Calculations on the initial uptake of (1-ethyl-1,4-cyclohexadiene)(ethylbenzene)ruthenium with no inhibitor on a-Si<sub>3</sub>N<sub>4</sub> (4.3 NH<sub>2</sub>/nm², 4.3 NH/nm²) vs. a-SiO<sub>2</sub> (4.1 OH/nm²) (precursor at 10 Pa) with transition-state theory on optB88-vdW//r²SCAN+rVV10 (no better than guessing on published processes) (remark: r2SCAN+rVV10 missed its lab check on sticking probabilities; first steps on ideal surfaces, not a film's selectivity; one patch of a glass that a learned potential made; the limits are for a further step that takes 1 s or no time; the reference surface relaxed to a lower form; the slab has a lower form; this approach missed its lab check on selectivity; uptake on Si3N4 is rough; uptake on SiO2 is rough) yield a lower limit of log10 of the uptake rate on Si3N4 over that on SiO2 (150 °C) of -17.3, a lower limit of log10 of the uptake rate on Si3N4 over that on SiO2 (250 °C) of -14.5, a lower limit of log10 of the uptake rate on Si3N4 over that on SiO2 (350 °C) of -12.1, a upper limit of log10 of the uptake rate on Si3N4 over that on SiO2 (150 °C) of -10.7, a upper limit of log10 of the uptake rate on Si3N4 over that on SiO2 (250 °C) of -6.1 and a upper limit of log10 of the uptake rate on Si3N4 over that on SiO2 (350 °C) of -4.1.